{"compound": "monoclinic Sc(C₂H₃O₃N₂)(OH)F", "space_group": "P2₁", "method": "hybrid DFT (HSE06)", "volume [Å³/atom]": 10.1}
{"compound": "PdAuH", "space_group": "P4/mmm", "method": "DFT (r2SCAN)", "bulk modulus [GPa]": 165}
{"compound": "stannite CuZn2GaSe4", "space_group": "I-42m", "system": "(110) surface", "method": "DFT (r2SCAN)", "surface energy σ [J/m^2]": 0.43}
{"compound": "tetragonal Pd-Au-In compound Pd₄Au₃In", "space_group": "I4/mmm", "method": "DFT (r2SCAN)", "electrical resistivity due to phonon scattering at 300 K in the direction of highest conductivity, calculated with r²SCAN [uOhm cm]": 3.82, "r2SCAN electrical resistivity anisotropy ratio (max/min)": 1.54, "phonon-limited resistivity at 77 K from the Ziman formula (r2SCAN) [uOhm cm]": 0.98, "r2SCAN phonon-limited TCR at 300 K [% per K]": 0.348, "electron momentum relaxation time at 300 K (Drude model) [fs]": 38.3, "plasma energy ħω_p (r2SCAN) [eV]": 5.07}
{"compound": "hexagonal W₂ReB₂C₂", "space_group": "P6₃mc", "method": "DFT (r2SCAN)", "shear modulus G [GPa]": 295, "modulus of elasticity in tension [GPa]": 704}
{"compound": "monoclinic thallium vanadium oxide (TlV₂O₅)", "space_group": "P2₁/c", "method": "r²SCAN+U", "remark": "the magnetic order is undecided", "magnetization M [μ_B/atom]": 0.12}
{"compound": "CuCrP2S6", "space_group": "P21/c", "method": "r²SCAN+rVV10", "remark": "the magnetic order is undecided", "magnetization M [μ_B/atom]": 0.00}
{"compound": "cubic CaLaAlSiO₆", "space_group": "F4̄3m", "method": "DFT (r2SCAN)", "bulk modulus [GPa]": 222}
{"compound": "YS2", "space_group": "P4/nmm", "method": "DFT (r2SCAN)", "minimum plasma energy over polarizations [eV]": 0.16, "middle principal plasma frequency normalised by the highest": 1, "solar absorptivity of a planar surface [%]": 45, "visible light transmission (VLT) at 10 nm film thickness [%]": 86, "plasmonic figure of merit −ε′/ε″ at 633 nm": 0.42, "R at 633 nm [%]": 61}
{"compound": "NaGaSi3As2", "space_group": "R3m", "system": "(0001) surface", "method": "DFT (r2SCAN)", "surface energy σ [J/m^2]": 0.42}
{"compound": "HfSi2O6", "space_group": "C2/c", "system": "(110) surface", "method": "DFT (r2SCAN)", "surface energy σ [J/m^2]": 1.02}
{"compound": "tetragonal AlW₂O₂F₉", "space_group": "P4/m", "system": "temperature: 300", "method": "Boltzmann equation in PET-MAD, on a structure that the potential relaxed and DFT didn't", "average phonon thermal conductivity at 300 K from Boltzmann transport with an ML potential [W/m-K]": 2.60, "BTE-calculated κ_latt in the direction of easiest heat flow at 300 K (ML interatomic potential) [W/m-K]": 4.49, "smallest principal value of the MLIP-based BTE lattice thermal conductivity tensor at 300 K [W/m-K]": 1.66, "max/min LTC anisotropy at 300 K (MLIP-BTE)": 2.70, "isotropic average of κ_l at 300 K in the absence of isotopic disorder (MLFF-based Boltzmann transport calculation) [W/m-K]": 2.61, "mean relative phonon linewidth at 300 K (BTE, machine-learning potential) [%]": 7.52}
{"compound": "monoclinic yttrium titanium tantalum oxide (YTiTaO₆)", "space_group": "Cm", "system": "(010)-oriented surface", "method": "DFT (r2SCAN)", "surface energy σ [J/m^2]": 1.12}
{"compound": "rhombohedral LiCaTiTaO₆", "space_group": "R3", "method": "DFT (r2SCAN)", "theoretical density [g/cc]": 5.49, "energy above the lowest-energy combination of other phases [meV/atom]": 47, "atomization energy per atom [eV per atom]": 6.49}
{"compound": "monoclinic AuSbTe", "space_group": "C2/c", "system": "temperature: 600, bands: hse06, carriers: electrons, doping: 19", "method": "perturbation theory (r²SCAN)", "ε_∞ used in AMSET": 36.9}
{"compound": "cubic scandium cadmium carbide (Sc₃CdC)", "space_group": "Pm3̄m", "system": "(210)-oriented surface", "method": "DFT (r2SCAN)", "work function φ [eV]": 3.02}
{"compound": "orthorhombic Sn₅TeS₄", "space_group": "Cmc2₁", "method": "strained cells' stresses (r²SCAN)", "longitudinal elastic constant c_l (input to AMSET) [GPa]": 40}
{"compound": "tetragonal Cs-Au-Ga compound CsAu₅Ga₈", "space_group": "P4/mmm", "method": "r²SCAN+rVV10", "theoretical density [g/cc]": 9.28, "atomization energy per atom [eV per atom]": 3.36, "N(E_F) [per eV per atom]": 0.283}
{"compound": "trigonal AlSi₃C₃N", "space_group": "P3m1", "method": "DFT (r2SCAN)", "shear modulus G [GPa]": 176, "modulus of elasticity in tension [GPa]": 419}
{"compound": "stannite Cu₂HgSiTe₄", "system": "temperature: 300, bands: hse06, carriers: holes, doping: 19", "method": "phonons at Γ and the response to a field (r²SCAN+rVV10)", "DC dielectric constant specified in the AMSET settings": 16.8, "polar phonon effective energy ħω_eff [meV]": 12}
{"compound": "cubic barium titanium tantalum oxide (Ba₂TiTaO₆)", "space_group": "Fm3̄m", "method": "DFT (r2SCAN)", "ΔE_f [eV per atom]": -3.33}
{"compound": "hexagonal rubidium holmium oxide (RbHoO₂)", "space_group": "P6₃/mmc", "system": "temperature: 300", "method": "Boltzmann equation in PET-OMat, on a structure that the potential relaxed and DFT didn't", "relative coherence contribution to the lattice thermal conductivity at 300 K (BTE, machine-learned potential) [%]": 2.79, "relative weight of the four-phonon channel in the scattering of phonons that carry heat, from MLIP-based Boltzmann transport at 300 K [%]": 12.8, "mean free path above which phonons carry half of the heat at 300 K (Boltzmann transport, machine-learned potential) [nm]": 19.4, "lattice thermal conductivity κ_a at 300 K (Boltzmann transport, ML potential) [W/m-K]": 8.34, "lattice thermal conductivity κ_b at 300 K from BTE calculations with an ML potential [W/m-K]": 8.34, "c-axis lattice thermal conductivity at 300 K from the Boltzmann transport equation with a machine-learned potential [W/m-K]": 3.85}
{"compound": "La2HfO2N2", "space_group": "Pbam", "method": "DFT (r2SCAN)", "bulk modulus [GPa]": 162}
{"compound": "cubic magnesium aluminum oxide (Mg₂Al₃O₆)", "space_group": "I4̄3m", "method": "hybrid DFT (HSE06)", "calculated energy band gap [eV]": 2.74}
{"compound": "orthorhombic iron cobalt boride (FeCoB₂)", "space_group": "Pmmn", "method": "DFT (r2SCAN)", "ΔE_f [eV per atom]": -0.26}
{"compound": "NbO2I", "space_group": "Cm", "method": "r²SCAN+rVV10", "ΔE_f [eV per atom]": -2.02}
{"compound": "tetragonal zinc beryllium telluride (ZnBe₄Te₅)", "space_group": "I4̄", "system": "temperature: 300", "method": "DFT (r2SCAN)", "lattice thermal conductivity along the c axis at 300 K (BTE, r2SCAN) [W/m-K]": 22.03, "increase in κ_L from natural abundance to isotopically pure at 300 K in r2SCAN [%]": 14.5}
{"compound": "orthorhombic Cu₂Si₂As₃P", "space_group": "Pmn2₁", "method": "DFT (r2SCAN)", "theoretical density [g/cc]": 4.68, "atomization energy per atom [eV per atom]": 3.73, "N(E_F) [per eV per atom]": 0.364}
{"compound": "orthorhombic yttrium scandium oxide (YScO₃)", "space_group": "Ibca", "method": "Meep, on r²SCAN with the gap of HSE06", "metalens zone efficiency at 365 nm [%]": 56}
{"compound": "hexagonal nickel gallium aluminum germanide (Ni₃GaAlGe)", "space_group": "P6̄m2", "method": "DFT (PBEsol)", "shear modulus G [GPa]": 76, "modulus of elasticity in tension [GPa]": 197}
{"compound": "monoclinic gallium tungsten nitride (GaWN₃)", "space_group": "Cc", "method": "r²SCANh", "magnetization M [μ_B/atom]": 0.00}
{"compound": "monoclinic AgGaSnSiP₄", "space_group": "Pc", "method": "DFT (r2SCAN)", "ΔE_f [eV per atom]": -0.20}